At the derived from HSE06, and from the study of self-trapping (r²SCAN, with the carrier's self-interaction removed), with any spin-orbit correction level, Na2GeSe3 [P21/c] shows a calculated bandgap with any SOC correction, minus the depth of the hole polaron level of 2.06 eV.

According to r²SCAN+rVV10, the Nb₅Si₂As(001) surface [I4/mcm, no. 140] has a work function Φ of 4.16 eV.

According to RPBE, the PdAu₃(110) surface [I4/mmm, no. 139] has a work function Φ of 4.84 eV.

At the r²SCAN level, the HfGaGe(131) surface [Cmcm, no. 63] (slab: large) shows a r²SCAN adsorption energy of O of -1.702 eV.